DFT results

zinc-blende magnesium selenide by DFT (PBEsol) => theoretical density 3.28 g/cc, E_hull (compound itself excluded from the hull) 50 meV/atom; vs lab value: MgSe (phase not stated): density 4.21 g/cm³